cubic InAlO₃ in Pm-3m was studied in r2SCAN meta-GGA, where its ν_VRH equals 0.288, its longitudinal sound velocity vl (polycrystalline) equals 7.358 km/s, its polycrystalline transverse sound velocity equals 4.013 km/s and its θD from the mean sound velocity equals 621.4 K.